amorphous ternary oxide containing gallium and zinc in a mole ratio of 1 to 5, O vacancy with one H 2.4 Å away (charge 0; as H on metal; the missing O was bonded to 1 Ga and 3 Zn; the metals nearest to the vacant site are Ga at 1.7 Å, Zn at 2.1 Å, Zn at 2.1 Å, Zn at 2.5 Å and Ga at 3.2 Å) by r²SCAN (remark: not checked against measurements; a learned potential made the glass; this form is never the stable one in HSE06) => standard deviation of the whole ESR pattern from In, Ga and H hyperfine splittings 86.4 mT, standard deviation of the whole ESR pattern from In, Ga and H hyperfine splittings (without the nucleus that adds most) 1.2 mT, participation ratio of the spin (as a share of a cell of about 150 atoms) 0.039